Simulation summary

Si2Cl6 adsorbed on bare monoclinic ZrO2(-111), coverage 0.75 per nm², intact by rev-vdW-DF2//r2SCAN+rVV10 (remark: not checked against measurements; at best metastable, as a reacted form is lower in r2SCAN+rVV10) → energy of adsorption, negative when adsorption is favorable -1.68 eV
Ir(acac)(CO)2 adsorbed on Si-terminated IrSi(011) (axes b < a < c), acac: acetylacetonate by r2SCAN+rVV10//rev-vdW-DF2 (remark: the same calculation in rev-vdW-DF2 missed its lab check) → Ead (negative = bound) -3.34 eV, formation energy w.r.t. Ir(s) + CH4(g) + H2O(g) + H2(g) 7.66 eV
neopentane adsorbed on hydroxylated α-Al2O3(0001), with 15.3 bridging OH per nm², coverage 0.73 per nm², intact by rev-vdW-DF2//r2SCAN+rVV10 (remark: not checked against measurements) → energy of adsorption, negative when adsorption is favorable -0.34 eV
amorphous SiO2 with 2.1 OSiMe3 and 2.1 OH per nm², with adsorbed SiH2Cl2, coverage 0.69 per nm², intact by r2SCAN+rVV10 (remark: not checked against measurements; distant slab atoms move, so it may depend on the cell's size; one small patch, and a learned potential made the glass; the surface is metastable, as it has a lower form) → energy of adsorption, negative when adsorption is favorable -0.47 eV
TiI4 adsorbed on silicon (100)-(2×1) terminated with one H per dimer atom, coverage 0.85 per nm², intact by RPBE-D3//r2SCAN+rVV10 (remark: not checked against measurements) → energy of adsorption, negative when adsorption is favorable -0.53 eV
SiH4 adsorbed on graphite(0001), coverage 0.77 per nm², intact by r2SCAN+rVV10 (remark: not checked against measurements) → energy of adsorption, negative when adsorption is favorable -0.23 eV
C2H2 adsorbed on bare anatase TiO2(101), coverage 0.86 per nm², intact by r2SCAN+rVV10 → energy of adsorption, negative when adsorption is favorable -0.59 eV
ZrCl4 adsorbed on amorphous HfO2 with 6.7 OH per nm², coverage 0.84 per nm², intact by rev-vdW-DF2//r2SCAN+rVV10 (remark: not checked against measurements; one small patch, and a learned potential made the glass; a bond of the surface opens) → energy of adsorption, negative when adsorption is favorable -2.25 eV
surface-bound Ta(CH3O)5 on aluminum-terminated Al3Ta(110) by RPBE//rev-vdW-DF2 (remark: the same calculation in rev-vdW-DF2 missed its lab check; some starts fell apart, so it may be short-lived) → Ead (negative = bound) -1.38 eV, formation energy w.r.t. Ta(s) + CH4(g) + H2O(g) + H2(g) 1.88 eV
CO adsorbed on Mo(110) already carrying 8.9 C adatoms per square nanometre, 1.12 nm² cell by RPBE//rev-vdW-DF2 (remark: the same calculation in rev-vdW-DF2 missed its lab check on clean surfaces; the surface itself rearranges; the layer rearranges into a higher form than its reference, and a lower one may exist; the layer has a lower arrangement that the search missed; may include a further rebuilding of the surface) → Ead (negative = bound) -1.65 eV, change in adsorbate binding energy from the clean surface (positive = weakened, negative = strengthened) -0.20 eV
benzotriazole adsorbed on bare Ru(0001), coverage 0.99 per nm², intact by rev-vdW-DF2 (remark: the same calculation in r2SCAN+rVV10 missed its lab check) → energy of adsorption, negative when adsorption is favorable -2.79 eV
SiCl4 on the clean TiO2-terminated tetragonal SrTiO3(001) surface, coverage 0.83 per nm², intact by r2SCAN+rVV10 (remark: not checked against measurements; the real surface's reconstruction is left out; at best metastable, as a reacted form is lower in r2SCAN+rVV10) → energy of adsorption, negative when adsorption is favorable -2.14 eV
CO adsorbed on bare Ge(100), with buckled dimers (p(2×2)), coverage 0.78 per nm², intact by RPA@PBEsol//r2SCAN+rVV10 (remark: this method missed its lab check) → energy of adsorption, negative when adsorption is favorable -0.23 eV
MoCl5 adsorbed on bare NiAl(110), coverage 1.08 per nm², intact by r2SCAN+rVV10 (remark: this method missed its lab check) → energy of adsorption, negative when adsorption is favorable -3.66 eV
SiBr4–TiSi2(131) adsorption system (Strukturbericht C54 substrate, Si/Ti termination, Miller indices in the a < b < c setting) by optB88-vdW//rev-vdW-DF2 (remark: the same calculation in rev-vdW-DF2 missed its lab check; a pose with a barely broken bond is lower; some starts fell apart, so it may be short-lived) → Ead (negative = bound) -1.05 eV, reaction energy to form it from the gases HBr, SiH4 and H2 -4.14 eV
atomic F adsorbed on Si-terminated hexagonal MoSi2(10-11) by rev-vdW-DF2 (remark: this method missed its lab check) → Ead (negative = bound) -5.12 eV, reaction energy of formation from gaseous HF and gaseous H2 -1.23 eV
MeCHO adsorbed on β-Si3N4(0001) with 6.0 NH2 and 6.0 NH per nm², coverage 0.67 per nm², intact by rev-vdW-DF2//r2SCAN+rVV10 (remark: not checked against measurements; at best metastable, as a reacted form is lower in r2SCAN+rVV10) → energy of adsorption, negative when adsorption is favorable -0.37 eV
SiH3OCH(CH2N(CH3)2)(CH3) adsorbate on the Cu(111) slab by optB88-vdW//rev-vdW-DF2 (remark: the same calculation in rev-vdW-DF2 missed its lab check; some starts fell apart, so it may be short-lived) → Ead (negative = bound) -0.75 eV, formation energy with respect to gaseous CH4, NH3, H2O, SiH4 and H2 2.98 eV